DFT results

Calculations on tetragonal Zn2CoFeBa2As4 (#115) with r²SCAN yield a bulk modulus of 58 GPa.
Calculations on hexagonal Mo2MgCaN4 (#194) with r²SCAN yield a bulk modulus of 247 GPa.